DFT results

With r²SCAN, we obtain for rhombohedral Hf6Pd3Au4Sn7 in R3 a net moment of 0.00 μB/atom.